Simulation summary

We ran HSE06 hybrid DFT on Hf2TiMoSi2 (P21/m) and found that its DOS within ~0.4 eV of EF is 0.487 states/eV per atom.
We ran HISS on Pd6Sn2Te (P-62m) and found that its DOS within ~0.4 eV of EF is 0.294 states/eV per atom.
When Mn on the Fe site in FeNi6Ge (P4/mmm) (1 in 4) is calculated with DFT (PBEsol), the DOS within ~0.4 eV of EF is 0.838 states/eV per atom, the DOS spin polarization near EF is -21.30 %, the net μ_spin per cell is 20.71 μB and the maximum site-projected spin moment is 3.065 μB.
We ran r2SCAN meta-GGA on HfZn3Ga3 (R-3m) and found that its DOS within ~0.4 eV of EF is 0.268 states/eV per atom.